Computed values

Compound	Symmetry	Theory	Remark	SrCaSn–SrCaSi mixing energy (P-62m endmembers as reference) [meV atom⁻¹]
Ca3 Si2 Sn1 Sr3	P-62c, #190	rSCAN	doubtful: it includes the strain energy of another functional's geometry	10.71